Simulation summary

formula  space group  case  theory  remark  electron affinity [eV]
CsTl2NbTe4  I-42m  (001) surface, 18.0 Å film  r2SCAN+D3(BJ)  -  3.6
RbCdInCl$_{6}$  P312  (11-20)-oriented surface, film thickness 10.0 Å  HISS  -  3.6
KTiPSe$_{5}$  C2/m  (0 0 1)-oriented surface, film thickness 13.1 Å  PBEsol  -  4.6
NbPo$_{2}$H  R3m  2D slab, N = 3 layers  HISS  -  3.4
ordered ZnSe$_{0.5}$Te$_{0.5}$  I-42d  (1 1 0)-oriented surface, film thickness 18.6 Å  N12-SX  -  3.3
Tl$_{2}$HgBr$_{4}$  C2/m  (1 1 0)-oriented surface, film thickness 8.4 Å  HSE06  -  3.1
SrPb4Se5  Immm  (010) surface, 6.1 Å film  r²SCAN  -  2.8
PtS$_{2}$Cl$_{2}$  C2/m  2D slab, N = 3 layers  TASK  -  6.3
In$_{5}$Ga$_{3}$Te$_{4}$Se$_{4}$  Cm  2D slab, 1 layer thick  LDA  doubtful  4.4
Rb2AgAuH6  I4/mmm  (100) surface, 11.7 Å film  WC  -  2.2
Ga$_{5}$N$_{2}$PAs$_{2}$  R3m  (11-20)-oriented surface, film thickness 5.5 Å  WC  doubtful: the cell's symmetry or starting geometry may have kept it from a lower structure  4.5
As$_{2}$S$_{2}$Se  P2$_{1}$/c  2D slab, N = 2 layers  rMGGAC  -  3.6
LaFI2  P63/mmc  sheet, 1 layer  TPSS  -  3.7
Cs$_{2}$GeI$_{4}$  I4/mmm  (1 0 0)-oriented surface, film thickness 11.6 Å  LDA  -  3.7
Si$_{4}$C$_{3}$Ge  Pmc2$_{1}$  (0 1 0)-oriented surface, film thickness 11.3 Å  HSE06  -  4.4
CuIrS$_{2}$  C2/m  (1 0 0)-oriented surface, film thickness 17.5 Å  HLE16  -  3.8
Ag2Sn3Se8  C2/m  (110) surface, 13.0 Å film  N12  -  4.5
KPbBi  P63mc  (10-10) surface, 4.0 Å film  HSE06  -  3.7
SbBO$_{3}$  -  2D slab  BEEF-vdW  -  2.4
HfZrS2Se2  C2/m  sheet, 1 layer  SCAN+rVV10  -  5.2
CuBi$_{3}$O$_{6}$  P2/m  (1 1 0)-oriented surface, film thickness 6.3 Å  r²SCAN  -  4.3
Si (elemental silicon)  -  (3 1 1)-oriented surface, H-terminated 16.4 Å slab  LDA  -  4.1
Cd$_{3}$S$_{2}$Se  Fdd2  (0 1 0)-oriented surface, film thickness 18.8 Å  LDA  -  4.9
HgZnSeTe  P3m1  (11-20)-oriented surface, film thickness 4.3 Å  PBEsol  -  3.6